Computed values

rhombohedral YAl3O6 in R3, #146 | HSE06@PBE | theoretical band gap: 6.7 eV
GaSbSe3, sheet | PBE | theoretical band gap: 0.5 eV